First-principles data

Ag4MgY5 (P4/mmm, #123) by r2SCAN => superconducting gap Δ 0.021 meV, London magnetic penetration depth 56 nm, ξ 3500 nm, phonon-enhanced Sommerfeld coefficient 23 mJ/(K² mol of formula units), spin-summed Fermi-level DOS 0.70 per eV per atom, plasma frequency ωp 4.2 eV
GaGeS (R-3m, #166), free holes by HSE06 + spin-orbit coupling => Seebeck coefficient (1e+18 cm⁻³ doping, 600 K) 478 uV/K, Seebeck coefficient (1e+19 cm⁻³ doping, 600 K) 284 uV/K, Seebeck coefficient (1e+20 cm⁻³ doping, 600 K) 121 uV/K
Zn3HgS4 (Pmn21, #31) by r2SCAN => electron Fröhlich coupling constant 0.616, electron polaron binding energy Ep 20 meV, polaron mass for electrons 0.19 m_e, Fröhlich polaron coupling constant for holes 1.30, h⁺ polaron binding energy 43 meV, mean longitudinal optical phonon energy 33 meV
SnSe2O6 (Pa-3, #205) by r2SCAN => frequency ω of the strongest infrared-active mode 726 cm-1, integrated IR intensity (strongest peak) 3562 km/mol, sum of infrared (IR) band intensities 5848 km/mol, largest ωLO among the polar modes 867 cm-1
InAsO3 (R3m, #160) by r2SCAN => calculated Eg^dir 3.88 eV
LaVO4 (P4/nbm) by r2SCAN => one-dimensional √⟨u²⟩ for O at 0 K 5.9 pm, one-dimensional √⟨u²⟩ for O at 300 K 9.0 pm, one-dimensional √⟨u²⟩ for V at 0 K 3.9 pm, one-dimensional √⟨u²⟩ for V at 300 K 7.1 pm, one-dimensional √⟨u²⟩ for La at 0 K 3.3 pm, one-dimensional √⟨u²⟩ for La at 300 K 7.0 pm
PtMnTeO6 (P-31c, #163) by r²SCAN+U => rms displacement of Mn along c at 298 K 0.078 angstrom, root-mean-square displacement of manganese perpendicular to the c axis at 298 K 0.079 angstrom, rms displacement of Pt along c at 298 K 0.065 angstrom, root-mean-square displacement of platinum perpendicular to the c axis at 298 K 0.050 angstrom, rms displacement of Te along c at 298 K 0.066 angstrom, root-mean-square displacement of tellurium perpendicular to the c axis at 298 K 0.052 angstrom
BaSb2O4 (C2/m, #12) by r²SCAN+rVV10 (remark: without LO-TO splitting) => maximum zone-center phonon frequency (no LO-TO splitting) 737 cm-1